Computed values

Calculations on CeAs2P3 in P21/m with r2SCAN yield a per-atom electron population of the occupied Ce(5d) states of 2.0, an occupied Ce 5d band center relative to the Fermi level of -3.59 eV, a per-atom electron population of the occupied Ce(4f) states of 1.2, an occupied Ce 4f band center relative to the Fermi level of -0.55 eV, a per-atom electron population of the occupied As(4s) states of 1.6 and an occupied As 4s band center relative to the Fermi level of -11.11 eV.

With r2SCAN, we obtain for Ti4MnPd in P4/mmm an average spin moment per Mn atom including induced moments of 1.92 μB.

Calculations on InRu4Sb12 in Im-3, No. 204 with r2SCAN yield a calculated bandgap energy of 0.00 eV.

With r2SCAN+rVV10, we obtain for C12H12AuClF6N3P in P-1, No. 2 a mean net atomic charge of F from Bader analysis of -0.83 e.

Calculations on 119Sn Mössbauer spectroscopy of SnPb2Se3 in Immm, No. 71 with r2SCAN+rVV10 yield a Sn Mössbauer isomer shift with respect to CaSnO3 or SnO2 of 3.76 mm/s, a Sn quadrupole splitting of -0.02 mm/s, a tin electric field gradient (Vzz) of 0.24 ×10²¹ V/m² and an EFG asymmetry parameter η at the Sn site of 0.20.

Calculations on Cu2Au2Zn in C2/m with r2SCAN yield a partial DOS of Cu 3d states at EF per eV and Cu atom of 0.10, a partial DOS of Au 5d states at EF per eV and Au atom of 0.070 and a partial DOS of Zn 3d states at EF per eV and Zn atom of 0.007.

With r2SCAN, we obtain for Ga5RhSr in P4/mmm, No. 123 a shortest Rh–Ga bond length of 2.57 Å, a first-neighbor distance r(Ga–Ga) of 2.64 Å and a shortest Sr–Ga bond length of 3.11 Å.

With r2SCAN, we obtain for Sn4Pt3PdSr2 in P-4m2, No. 115 a spectral width of the hyperbolic regime of 0.00 eV and an average imaginary part of the interband relative permittivity (800–2500 nm) of 39.

Calculations on Pt2TaTi5 in P-4m2, No. 115 with r2SCAN yield a shortest Ti–Ta bond length of 2.52 Å, a first-neighbor distance r(Ti–Ti) of 2.53 Å and a shortest Ti–Pt bond length of 2.81 Å.

With r2SCAN, we obtain for ZnPd9Mg2 in P4/mmm, No. 123 a per-atom electron population of the occupied Pd(4d) states of 9.4, an occupied Pd 4d band center relative to the Fermi level of -2.59 eV, a per-atom electron population of the occupied Zn(3d) states of 10 and an occupied Zn 3d band center relative to the Fermi level of -7.00 eV.

With r2SCAN+U, we obtain for NiRb6Si2O8 in P-1, No. 2 an E_f of -2.23 eV/atom.

Calculations on ordered Pt3Ga0.5Al0.5 in P4/mmm, No. 123 with r2SCAN (remark: metallic, and in good metals electrons carry most of the heat) yield a Pugh's ratio B/G of 2.66, a longitudinal speed of sound of 4.54 km s⁻¹, a shear wave velocity of 2.27 km s⁻¹, a Debye sound velocity vD of 2.55 km s⁻¹, a Debye temperature θD of 309 K and a κ_min of 0.84 W/mK.